Computed values

Task: estimate the r²SCAN result for a substitutional Ti impurity at the Si site complexed with a H interstitial defect (Ti_Si–H_i) in 4H-silicon carbide (4H polytype, charge -1, on the Si site with 4 C at 1.88 to 1.89 Å, atom: C with 3 Si at 1.84 to 1.86 Å and 1 Ti at 2.02 Å, 2.0 Å from the defect).
Answer: net Bader charge on C in the ground state -2.52 e and Bader charge difference Δq of C (defective minus pristine crystal) 0.21 e

Task: estimate the r²SCAN on r²SCAN+rVV10 geometries result for a C atom (bonded to 3 H and C; 1.8 Å above the adsorbate-free surface's top heavy atom) of intact adsorbed GaEt3 on bare monoclinic ZrO2(-111) (coverage 0.75 per nm²).
Answer: net Bader charge of the carbon atom in the ground state 0.02 e, net Bader charge of the core-ionized carbon atom, core-hole charge included -1.10 e and increase in the adsorbate's Bader electron population with the core hole (an overestimate of the charge transfer) 0.11

Task: estimate the r²SCAN on r²SCAN+rVV10 geometries result for a C atom (in C4H13N2OTi; bonded to 3 H and N; C-N 1.47 Å; one of 2 alike) of the adsorbed product of the step O-Ti(NMe2)3* + H2O → O-Ti(NMe2)2(OH)* + HNMe2 (earlier: Ti(NMe2)4 binds at O-H and loses NMe2 as HNMe2) on non-crystalline Ta2O5 carrying 4.7 OH per nm² of surface (coverage 0.79 × 10¹⁴ cm⁻²) (remark: one small patch, and a learned potential made the glass; the surface is metastable, as it has a lower form; the product may have lower forms).
Answer: net Bader charge of the carbon atom in the ground state 0.28 e, net Bader charge of the core-ionized carbon atom, core-hole charge included -0.77 e and increase in the adsorbate's Bader electron population with the core hole (an overestimate of the charge transfer) 0.17

Q: What does r²SCAN on r²SCAN+rVV10 geometries give for a C atom (bonded to H, N and 2 C; one of 2 alike) of intact adsorbed SiH3(NiPr2) on bare cubic TaN(100), distorted (coverage 0.65 per nm²) (remark: the thin slab distorts; the surface is metastable, as it has a lower form; at best metastable, as a reacted form is lower; the hole is probably overscreened in this small cell)?
A: The net Bader charge of the core-ionized carbon atom, core-hole charge included is -0.72 e and the increase in the adsorbate's Bader electron population with the core hole (an overestimate of the charge transfer) is 0.37.

Task: estimate the r²SCAN on r²SCAN+rVV10 geometries result for a C atom (bonded to 3 H and Si; one of 3 alike) of intact adsorbed SiMe3Cl on clean p(2×2)-reconstructed Si0.5Ge0.5(100) surface with asymmetric dimers (coverage 0.82 × 10¹⁴ cm⁻²) (remark: one random arrangement of the alloy; at best metastable, as a reacted form is lower).
Answer: net Bader charge of the carbon atom in the ground state -0.80 e, net Bader charge of the core-ionized carbon atom, core-hole charge included -1.44 e, increase in the adsorbate's Bader electron population with the core hole (an overestimate of the charge transfer) 0.13 and spread of initial-state C 1s binding-energy shifts over like sites (maximum minus minimum) 0.22 eV

Task: estimate the r²SCAN on r²SCAN+rVV10 geometries result for a C atom (in C2H5O2; bonded to 3 H and C) of reacted acetic acid (turned into C2H5O2 (with H from the slab, on Si)) on α-cristobalite SiO2(101) with surface Si-H at 4.9 per square nanometre (coverage 0.61 × 10¹⁴ cm⁻²) (remark: other products may be lower).
Answer: net Bader charge of the carbon atom in the ground state -0.04 e, net Bader charge of the core-ionized carbon atom, core-hole charge included -1.10 e and increase in the adsorbate's Bader electron population with the core hole (an overestimate of the charge transfer) 0.08

Task: estimate the r²SCAN result for migration of the C interstitial in ruthenium dioxide (RuO2) (space group No. 136) (highest-lying saddle-point configuration for carbon migration in the [001] direction, 2-fold coordinated by oxygen) (remark: run without spin, though r2SCAN would give the crystal moments).
Answer: net Bader charge of carbon 1.56 e and volume of the C atom's Bader basin 3.8 Å³

Q: What does r²SCAN on r²SCAN+rVV10 geometries give for a C atom (in C14H17Ru; bonded to 2 C, and to 3 Ta of the surface) of reacted Ru(EtCp)2 (split into C14H17Ru (on Ta) and H (on Ta)) on uncovered (110) face of tantalum (coverage 0.81 × 10¹⁴ cm⁻²) (remark: other products may be lower)?
A: The net Bader charge of the carbon atom in the ground state is -0.73 e, the net Bader charge of the core-ionized carbon atom, core-hole charge included is -1.33 e and the increase in the adsorbate's Bader electron population with the core hole (an overestimate of the charge transfer) is 0.90.

Task: estimate the r²SCAN on r²SCAN+rVV10 geometries result for a C atom (bonded to 3 H and C; one of 6 alike) of intact adsorbed SiH2(NHtBu)2 on uncovered (111) face of copper (coverage 0.67 × 10¹⁴ cm⁻²) (remark: the hole is probably overscreened in this small cell; a charge-transfer final state, so the main line may lie higher).
Answer: net Bader charge of the core-ionized carbon atom, core-hole charge included -1.10 e and increase in the adsorbate's Bader electron population with the core hole (an overestimate of the charge transfer) 0.49

Q: What does r²SCAN on r²SCAN+rVV10 geometries give for a C atom (bonded to H, 2 C and Mo, and to W of the surface; C-C 1.43 Å, C-Mo 2.26 Å, C-surface W 2.45 Å) of intact adsorbed Mo(C6H6)2 on uncovered (110) face of tungsten (coverage 0.88 × 10¹⁴ cm⁻²) (remark: partly dissociated, with a bond stretched by over 18%)?
A: The net Bader charge of the carbon atom in the ground state is -0.35 e, the net Bader charge of the core-ionized carbon atom, core-hole charge included is -1.33 e and the increase in the adsorbate's Bader electron population with the core hole (an overestimate of the charge transfer) is 0.84.

Task: estimate the r²SCAN on r²SCAN+rVV10 geometries result for a C atom (in C9H15Pt; bonded to 3 H and Pt; 5.1 Å above the adsorbate-free surface's top heavy atom) of the adsorbed product of the step Pt(MeCp)Me3 → C9H15Pt* + H* (Pt(MeCp)Me3 dissociates at a C-H bond of the ring's methyl) on (2×2)-O_fcc/Pt(111) at θ_O = 0.25 (coverage 0.94 × 10¹⁴ cm⁻²) (remark: the program warned about the relaxation's electronic state; the product may have lower forms).
Answer: net Bader charge of the carbon atom in the ground state -0.04 e

Q: What does r²SCAN on r²SCAN+rVV10 geometries give for a C atom (in a molecule with no bond to the surface; bonded to H, O and C) of intact adsorbed benzaldehyde on hydroxylated α-Al2O3(0001), with 15.3 bridging OH per nm² (coverage 0.73 per nm²) (remark: less sure, as electrons probably drifted into a level that the hole pulls down)?
A: The net Bader charge of the core-ionized carbon atom, core-hole charge included is -0.15 e and the increase in the adsorbate's Bader electron population with the core hole (an overestimate of the charge transfer) is 0.35.

Q: What does r²SCAN give for a substitutional C impurity at the P site complexed with a substitutional Sn impurity at the In site (C_P–Sn_In) in ZB indium phosphide (charge 0, atom: C with 1 Sn at 2.18 Å and 3 In at 2.27 Å, part of the defect)?
A: The net Bader charge on C in the ground state is -1.21 e.

Task: estimate the r²SCAN on r²SCAN+rVV10 geometries result for a C atom (bonded to 3 H and C; C-C 1.52 Å) of intact adsorbed acetylacetone (enol) on adsorbate-free β-Ga2O3(010) (coverage 0.73 × 10¹⁴ cm⁻²) (remark: the surface is metastable, as it has a lower form; at best metastable, as a reacted form is lower; a bond of the surface opens).
Answer: net Bader charge of the carbon atom in the ground state 0.00 e, net Bader charge of the core-ionized carbon atom, core-hole charge included -1.13 e and increase in the adsorbate's Bader electron population with the core hole (an overestimate of the charge transfer) 0.20

Task: estimate the r²SCAN on r²SCAN+rVV10 geometries result for a C atom (in C6H14N; bonded to H, N and 2 C; C-N 1.49 Å, C-C 1.53 to 1.54 Å) of the adsorbed product of the step SiH3(NiPr2) → SiH3* + NiPr2* on Mo(110)-(2×1) with 0.5 ML of O in threefold hollow sites (coverage 0.89 × 10¹⁴ cm⁻²) (remark: the product may have lower forms).
Answer: net Bader charge of the carbon atom in the ground state 0.35 e, net Bader charge of the core-ionized carbon atom, core-hole charge included -0.69 e and increase in the adsorbate's Bader electron population with the core hole (an overestimate of the charge transfer) 0.51

Q: What does r²SCAN on r²SCAN+rVV10 geometries give for a C atom (bonded to 3 H and Al; one of 2 alike) of intact adsorbed AlMe2(OiPr) on GaAs(110) (clean surface) (coverage 0.74 × 10¹⁴ cm⁻²)?
A: The net Bader charge of the carbon atom in the ground state is -0.70 e, the net Bader charge of the core-ionized carbon atom, core-hole charge included is -1.34 e, the increase in the adsorbate's Bader electron population with the core hole (an overestimate of the charge transfer) is 0.16 and the spread of initial-state C 1s binding-energy shifts over like sites (maximum minus minimum) is 0.32 eV.